r2SCAN predicts that Zn3Sb4O6F6 (space group I-43m, no. 217) has a maximum electronic contribution to the Pockels coefficient of 0.48 pm/V and a refraction index of 1.863. r2SCAN predicts that RhAgSrF6 (space group P312, no. 149) has a maximum electronic contribution to the Pockels coefficient of 0.76 pm/V. r2SCAN gives Pb7Br2F12 (space group P-6, no. 174) a maximum electronic contribution to the Pockels coefficient of 0.13 pm/V. r2SCAN predicts that argyrodite Li6O5PCl has a maximum electronic contribution to the Pockels coefficient of 0.22 pm/V and a refraction index of 1.61. r2SCAN gives alpha-HC(NH2)2SnI3 (space group Amm2) a maximum electronic contribution to the Pockels coefficient of 7.73 pm/V. r2SCAN gives Na2(H2SeO3)(SeO4)·H2O (space group Cmc2_1, no. 36) a maximum electronic contribution to the Pockels coefficient of 0.58 pm/V.